DFT results

Formula	System	Functional	Remark	lg of the substrate-to-substrate uptake rate ratio, Cu(111) divided by Si3N4, T = 150 °C	lg of the substrate-to-substrate uptake rate ratio, Cu(111) divided by Si3N4, T = 250 °C	lg of the substrate-to-substrate uptake rate ratio, Cu(111) divided by Si3N4, T = 350 °C
bare Cu(111) vs. amorphous Si3N4 (4.3 nm⁻² NH2, 4.3 nm⁻² NH)	initial uptake of tris(acetylacetonato)rhodium with no inhibitor, 10 Pa precursor partial pressure	transition-state theory on rev-vdW-DF2//r2SCAN+rVV10 (no better than guessing on published processes)	this method missed its lab check on sticking probabilities; first steps on ideal surfaces, not a film's selectivity; one patch of a glass that a learned potential made; the slab has a lower form; this approach missed its lab check on selectivity; uptake on Cu(111) may be too high; uptake on Si3N4 may be too low	5.6	4.5	3.8